r2SCAN predicts that CaZrIr2Al (space group I-4m2) has a mean atomic volume of 20.2 A^3/atom.
PBEsol predicts that CaMg2Al6C6 (space group P-31m, #162) has a hole effective mass (harmonic mean over directions) of 0.651 m0, a G_H of 100.9 GPa, an aggregate Young's modulus Y (VRH) of 242.1 GPa, a max. Γ phonon freq. (computed cell) of 723.3 cm-1, a mixing energy relative to MgAl2C2 and CaAl2C2 in the P-3m1 structure of 15.76 meV atom⁻¹ and a Hill-averaged Poisson ratio of 0.200.
SevenNet-0+D3(BJ) (machine-learned potential) gives Cs2Cd2SSe2 (space group C2/m) (remark: without LO-TO splitting) a top zone-centre optical mode of 287 cm-1.
evGW0@r²SCAN predicts that CuPt-ordered GaAlAs2 (-1.5% (0001) biaxial strain) has a calculated VBM–CBM gap of 1.85 eV.